Formula & Symmetry & Method & Valley splitting of the valence edge in r2SCAN [meV] \\
\hline
Ag1 Ge2 Li1 Te3 & No. 160 & r2SCAN with spin-orbit coupling & 48 \\
PbBiO2Br & I4mm & r2SCAN with spin-orbit coupling & 39 \\